DFT results

Q: What does r2SCAN give for an YTi<sub>2</sub>O<sub>5</sub>(010) slab (Pmmn, #59) (outermost layer O, subsurface Ti)?
A: The surface energy is 0.87 J/m2.

Task: estimate the r2SCAN+rVV10 result for a cerium diantimonide(111) slab (Cmce, #64) (outermost layer Sb, subsurface Ce and Ce).
Answer: surface energy 0.96 J/m2